DFT results

## Al4P2AsSb [Cm]
PBEsol results
volume: 23.1 Å³ per atom

## cubic SrTaO3
r2SCAN results
remark: doubtful
density of states within about 0.4 eV of the Fermi level: 0.225 states/eV per atom

## Cd2ZnHgS2Se2 [R3m], 1 + 1 superlattice
Stillinger-Weber (force field) results
elastic constant C44: 29.43 GPa
Poisson's ratio (Hill average): 0.278
longitudinal speed of sound in a polycrystal: 4.253 km/s
transverse speed of sound in a polycrystal: 2.359 km/s
elastic Debye temperature: 267.2 K

## Mg3Sb2As2P2 [Cmm2], 1 + 1 superlattice
PET-OMAD-S (machine-learned potential) results
bulk modulus: 48 GPa

## lanthanum digermanide [P6/mmm]
r2SCAN results
remark: doubtful: it includes the strain energy of another functional's geometry
energy of formation: -0.68 eV per atom

## Sb3AlAs4 [Pmm2]
LDA results
calculated band gap: 0.00 eV

## Nb2AsP [Imm2]
PBEsol results
density of states within about 0.4 eV of the Fermi level: 0.298 states/eV per atom

## CeYCu2Zn2P4 [Pm], 1/1 SL
PBE results
density: 5.541 g/cm³
mean distance to the nearest neighbour: 2.486 Å
lattice constant a: 6.617 Å
lattice constant b: 3.998 Å
lattice constant c: 6.919 Å
β of the conventional cell: 90.05 °

## NiMn [P-6m2]
WC results
remark: doubtful
density of states within about 0.4 eV of the Fermi level: 1.485 states/eV per atom

## cadmium fluoride, two-dimensional (2D) nanosheet, 180°-twisted bilayer, F-on-Cd stacking
HSEsol results
remark: doubtful
electron affinity: 4.86 eV

## half-Heusler NiZnSb
PBEsol results
energy of formation: -0.25 eV per atom

## AgPb [P4/mmm], 3/3 SL
PBEsol results
volume: 23.0 Å³ per atom